DFT results

Formula & Space group & Theory & Result & experiment \\
\hline
BePd2S3 & I-4m2 & DFT (r2SCAN) & crystallographic density D$_x$ 5.07 g cm⁻³; decomposition energy (negative if stable) 18 meV per atom; cohesive energy 4.17 eV per atom & - \\
monoclinic Ti$_5$C$_4$H & C2/m & DFT (r2SCAN) & crystallographic density D$_x$ 4.71 g cm⁻³; decomposition energy (negative if stable) 11 meV per atom; cohesive energy 6.57 eV per atom; N(E$_F$) 0.28 per eV per atom & - \\
triclinic cadmium molybdenum selenide (CdMo$_3$Se$_4$) & P-1 & DFT (r2SCAN) & crystallographic density D$_x$ 7.08 g cm⁻³; decomposition energy (negative if stable) 57 meV per atom; cohesive energy 4.06 eV per atom & - \\
orthorhombic zirconium boride (ZrB$_2$) & Cmmm & DFT (r2SCAN) & crystallographic density D$_x$ 6.08 g cm⁻³; decomposition energy (negative if stable) 33 meV per atom; cohesive energy 7.05 eV per atom; N(E$_F$) 0.08 per eV per atom & ZrB2 (P6/mmm): density 6.09 g/cm³ (X-ray density), cohesive energy 484.15 kcal/mol, or 6.9983 eV per atom (derived from the formation enthalpy) \\
trigonal AgRh$_2$Ir$_3$Sb$_4$Te$_2$Se$_6$ & P-3 & DFT (LDA) & crystallographic density D$_x$ 9.66 g cm⁻³; N(E$_F$) 0.09 per eV per atom & - \\
monoclinic Pt$_5$AsSe$_3$ & P2$_1$ & DFT (r2SCAN) & crystallographic density D$_x$ 12.72 g cm⁻³; cohesive energy 4.70 eV per atom; N(E$_F$) 0.323 per eV per atom & - \\
rhombohedral scandium tin selenide (Sc$_2$SnSe$_4$) & R-3m & r2SCAN+rVV10 & crystallographic density D$_x$ 4.96 g cm⁻³; decomposition energy (negative if stable) 102 meV per atom; cohesive energy 4.69 eV per atom & - \\
monoclinic K$_8$Ba$_4$Y$_4$Se$_{11}$SI$_3$Br & P2$_1$/m & DFT (r2SCAN) & crystallographic density D$_x$ 3.96 g cm⁻³; decomposition energy (negative if stable) 70 meV per atom; cohesive energy 4.11 eV per atom & - \\
monoclinic NaPrP$_2$S$_6$ & P2$_1$/c & DFT (r2SCAN) & crystallographic density D$_x$ 3.04 g cm⁻³; decomposition energy (negative if stable) -30 meV per atom & - \\
tetragonal copper mercury oxide (Cu$_2$HgO$_4$) & I4$_1$/amd & r2SCAN+U & crystallographic density D$_x$ 7.49 g cm⁻³; decomposition energy (negative if stable) 98 meV per atom & - \\
CdSnP$_2$ chalcopyrite & - & DFT (r2SCAN) & crystallographic density D$_x$ 4.77 g cm⁻³; decomposition energy (negative if stable) -26 meV per atom; cohesive energy 2.95 eV per atom & density 4.85 g/cm³ (chalcopyrite, 298 K, X-ray) \\
monoclinic InSb$_3$O$_6$ & C2 & r2SCAN+rVV10 & crystallographic density D$_x$ 6.18 g cm⁻³; decomposition energy (negative if stable) 26 meV per atom; cohesive energy 4.35 eV per atom & - \\
orthorhombic HfP$_2$O$_7$ & P2$_1$2$_1$2$_1$ & DFT (r2SCAN) & crystallographic density D$_x$ 3.96 g cm⁻³; decomposition energy (negative if stable) 17 meV per atom; cohesive energy 6.17 eV per atom & HfP2O7 (Pa-3): density 4.278 g/cm³ (X-ray) \\
tetragonal mercury cadmium zinc sulfide (HgCdZn$_2$S$_4$) & I-42m & r2SCAN+rVV10 & crystallographic density D$_x$ 5.37 g cm⁻³; decomposition energy (negative if stable) 28 meV per atom; cohesive energy 2.93 eV per atom & - \\
Ca2CoTeO6 & P21/c & r2SCAN+U & crystallographic density D$_x$ 5.11 g cm⁻³; decomposition energy (negative if stable) -16 meV per atom & - \\
Mo3Re2C4 & R3m & DFT (r2SCAN) & crystallographic density D$_x$ 12.14 g cm⁻³; decomposition energy (negative if stable) 58 meV per atom; cohesive energy 7.01 eV per atom; N(E$_F$) 0.37 per eV per atom & - \\
trigonal platinum germanide (Pt$_3$Ge$_2$) & P-3m1 & DFT (PBEsol) & crystallographic density D$_x$ 14.45 g cm⁻³; decomposition energy (negative if stable) 121 meV per atom; N(E$_F$) 0.39 per eV per atom & - \\
triclinic palladium platinum thorium selenide (PdPt$_3$Th$_2$Se$_8$) & P-1 & r2SCAN+rVV10 & crystallographic density D$_x$ 9.31 g cm⁻³; decomposition energy (negative if stable) 58 meV per atom; cohesive energy 5.11 eV per atom & - \\
orthorhombic barium palladium oxide (Ba$_2$PdO$_3$) & Immm & r2SCAN+rVV10 & crystallographic density D$_x$ 6.88 g cm⁻³; decomposition energy (negative if stable) -67 meV per atom; cohesive energy 5.16 eV per atom & - \\
tetragonal InSnBi intermetallic & I4$_1$md & r2SCAN+rVV10 & crystallographic density D$_x$ 8.56 g cm⁻³; decomposition energy (negative if stable) 70 meV per atom; cohesive energy 2.84 eV per atom; N(E$_F$) 0.42 per eV per atom & - \\
CsTlNi2Mo3O12 & P213 & r2SCAN+U & crystallographic density D$_x$ 5.00 g cm⁻³ & - \\
rhombohedral scandium gallium sulfide (Sc$_2$GaS$_4$) & R-3m & DFT (r2SCAN) & crystallographic density D$_x$ 2.76 g cm⁻³; decomposition energy (negative if stable) 143 meV per atom & - \\
Rb6BaBi7O21 & R-3 & DFT (r2SCAN) & crystallographic density D$_x$ 7.60 g cm⁻³; decomposition energy (negative if stable) 38 meV per atom; cohesive energy 3.68 eV per atom; N(E$_F$) 0.11 per eV per atom & - \\
Ag3NOF10 & P1 & r2SCAN+rVV10 & crystallographic density D$_x$ 4.52 g cm⁻³; decomposition energy (negative if stable) 21 meV per atom; cohesive energy 2.78 eV per atom & - \\